Within r2SCAN+rVV10, Y8As3PTe4 (space group R-3m, No. 166) is found to have a plasma frequency of 3.73 eV, a Fermi velocity vF (rms) of 6.05 ×10⁵ m/s, a resistivity–mean free path product (ρλ) of 22.5 ×10⁻¹⁶ Ω m², an ωp,min of 2.80 eV, a max. plasma freq. of 4.12 eV and a product of bulk resistivity and mean free path (ρ0λ) along the optimal axis of 18.7 ×10⁻¹⁶ Ω m².